Calculated properties

We ran DFT (PBEsol) on HgAlGaSe2 [C2/m] and found that its ⟨ε_∞⟩ is 7.839 and its direction-averaged n(0) is 2.800.

When NaHgI3 [C2/m] is calculated with r2SCAN meta-GGA, the ⟨ε_∞⟩ is 4.172 and the direction-averaged n(0) is 2.042.

When TaBiO5 [P4/n] is calculated with r²SCAN+D3(BJ) (remark: doubtful), the ⟨ε_∞⟩ is 6.226 and the direction-averaged n(0) is 2.495.

We ran DFT (PBEsol) on ordered ZnTe0.875S0.125 [P3m1] (remark: doubtful) and found that its ⟨ε_∞⟩ is 8.580, its mean κ_lat (T = 300 K) is 8.447 W/(m·K), its lattice thermal conductivity κ_⊥ (normal to c) at 300 K is 8.311 W/(m·K), its c-axis phonon thermal conductivity κ_ph at T = 300 K is 8.718 W/(m·K), its isotopically pure lattice thermal conductivity κ_pure at 300 K, averaged over x, y and z is 8.693 W/(m·K) and its direction-averaged n(0) is 2.929.

When CsTlIn2I4 [P2/m] (+1% uniaxial strain along [010]) is calculated with r2SCAN meta-GGA, the ⟨ε_∞⟩ is 4.710 and the direction-averaged n(0) is 2.170.

When Cs2CaI4 [I4/mmm] (+1.6% biaxial strain in the (001) plane, other dimensions held) is calculated with DFT (PBEsol), the ⟨ε_∞⟩ is 3.176, the direction-averaged n(0) is 1.782 and the refractive index difference n_e − n_o is -0.009.

When LaPtSbO6 [P312] (-1.6% biaxial strain in the (0001) plane) is calculated with r²SCAN+D3(BJ)-ATM, the ⟨ε_∞⟩ is 4.470, the direction-averaged n(0) is 2.114 and the refractive index difference n_e − n_o is -0.172.

When K3VO8 [I-42m] is calculated with AM05 (remark: doubtful), the ⟨ε_∞⟩ is 2.942 and the direction-averaged n(0) is 1.715.